* Ga3Al2As3P2 in Cm, +0.75% shear strain between [001] and [010]: hybrid DFT (HSE06) calculated minimum vertical band gap 2.181 eV, E_strained − E_unstrained 0.240 meV per atom, tangential stress 0.468 GPa